orthorhombic La$_{2}$SnS$_{5}$ [Pbam, orthorhombic], zirconium-for-lanthanum substitution, in the growth that favours it most by r2SCAN with HSE06 band edges (remark: further charges may be stable) => formation energy ΔE$_{f}$ with the Fermi level at the center of the bandgap 0.81 eV
HgInAsSe [R3m], In vacancy by r2SCAN+rVV10 with HSE06 band edges => E(+/0) - E$_{VBM}$ 0.20 eV, E$_{CBM}$ - E(+/0) 0.00 eV
half-Heusler YPdBi, nitrogen-for-bismuth substitution by r2SCAN with HSE06 band edges (remark: further charges may be stable) => number of singly occupied orbitals in the -1 charge state 1
MgHgSn2As4 [I-4], As vacancy by r2SCAN+rVV10 with HSE06 band edges (remark: further charges may be stable) => E(0/-) - E$_{VBM}$ 0.45 eV, E$_{CBM}$ - E(0/-) 0.01 eV
tetragonal SmSbTe [P4/nmm, tetragonal], (100)-oriented surface, SmSbTe-terminated, with SmSbTe beneath by r2SCAN+rVV10 => scalar surface stress ½ Tr f (positive if tensile) 0.6 N/m
MgO, (210)-oriented surface, MgO-terminated, with MgO beneath, from the bulk band edges by r²SCAN => conduction band minimum below the vacuum level -0.09 eV [experimental value: MgO (Fm-3m): electron affinity 1 eV]
tetragonal Ag$_{3}$InAl$_{2}$Se$_{6}$ [I$\bar{4}$, tetragonal], (103)-oriented surface, terminated by 3 Se, with In$_{2}$Al beneath, from the bulk band edges by r2SCAN+rVV10 => conduction band minimum below the vacuum level 4.69 eV
Ba2AlNbO6 [Fm-3m], K on Ba's site by r2SCAN with HSE06 band edges => E(0/-) - E$_{VBM}$ 0.47 eV, E$_{CBM}$ - E(0/-) 4.02 eV